According to HSE06 on r2SCAN geometries, a Ga atom (neighbours O at 1.82, 1.85 and 1.86 Å; H at 1.67 Å; nearest metal Zn at 2.94 Å; 1.67 Å from the defect) at an O vacancy holding one H (charge -1; as H on metal; the missing O was bonded to 1 Ga and 3 Zn; nearest metals Ga at 1.8 Å, Zn at 1.9 Å, Zn at 2.5 Å, Zn at 2.9 Å and Zn at 3.3 Å) in amorphous InGaZnO_x (In/Ga/Zn molar ratio 2/1/3) (remark: such values missed their lab check; a learned potential made the glass; it may ionize in a larger cell; metals trap two of the electrons, and in HSE06 such forms are almost never as stable as charge +1; the sign means little, as η is near 1) has a ⁷¹Ga quadrupole coupling C_Q (eQV_zz/h) of -16.1 MHz and an asymmetry parameter η of the electric field gradient tensor of 0.91. At the harmonic transition-state theory on optB88-vdW//rev-vdW-DF2 level, the reaction MoH2(EtCp)2* → MoH2(cyclo[C(CH2CH2)CHCHCHCH])(EtCp)* + H* on Mo(110) precovered with 9.1 H per nm² (1.75 nm² cell) (remark: the same calculation in rev-vdW-DF2 missed its lab check on clean surfaces' barriers; may be too fast, as any rise to the separated fragments isn't counted) shows a log10 of the reactive uptake coefficient at 300 °C, excluding site blocking by the layer of 0.0.